## MoPtS<sub>3</sub>Se (space group Pm)
r2SCAN+D3(BJ) results
mean distance from the Pt site to its 6 nearest neighbours: 2.524 Å

## PtZrTaNbS8 (space group P2/m)
PBE+D3(BJ) results
mean distance from the Pt site to its 6 nearest neighbours: 2.417 Å

## Pb<sub>3</sub>Pt<sub>2</sub>S<sub>4</sub>Se (space group Cm)
DFT-PBE results
mean distance from the Pt site to its 6 nearest neighbours: 2.473 Å

## TiIr2PtSi4 (space group Pm)
DFT-PBEsol results
mean distance from the Pt site to its 6 nearest neighbours: 2.503 Å